Calculated properties

IrNiCu (space group I4mm), at 5 GPa
functional: MS0
average volume per atom: 11.6 Å^3/atom

MgFe2O3 (space group C2/m)
functional: PET-OMat-S (machine-learned potential)
remark: not the ground state; doubtful
average volume per atom: 10.3 Å^3/atom

Co7Au (space group Fm-3m)
functional: DFT (r2SCAN)
softest optical mode frequency at q = 0 (negative if unstable): 91.36 cm^-1

Hf2Ti2Ru (space group R-3m)
functional: DFT (PBEsol)
ΔHf: -0.35 eV atom⁻¹

ordered ZnSnS1.5Se0.5 (space group Cm)
functional: HISS
average volume per atom: 25.0 Å^3/atom

LaCo4Al3 (space group R-3m)
functional: DFT (LDA)
ΔHf: -0.41 eV atom⁻¹

Fe2Al3 (space group I4/mmm)
functional: DFT (r2SCAN)
magnetic moment per atom: 0.05 μ_B/atom

BaPtS (space group P63/mmc)
functional: DFT (r2SCAN)
crystallographic density Dx: 8.515 g/cc
average nearest-neighbor distance: 2.772 Å
unit-cell edge length a: 4.322 Å
unit-cell edge length c: 8.789 Å
average S-site bond length (3 nearest neighbors): 2.495 Å

GaAl2N3 (space group Imm2), at 3 GPa
functional: PET-MAD-S 1.6 (machine-learned potential)
average volume per atom: 10.6 Å^3/atom

ordered Hf0.5Zr0.25Ti0.25SSe (space group C2/m)
functional: HSE06+D3(BJ)
computed direct gap Eg,dir: 0.693 eV

LaScNi2Sn2 (space group P-3m1), at 3 GPa
functional: rev-vdW-DF2
density of states within about 0.2 eV of the Fermi energy: 0.480 states/eV per atom

Heusler TaRu2Al (space group Fm-3m)
functional: hybrid DFT (HSE06)
remark: doubtful
computed direct gap Eg,dir: 0.911 eV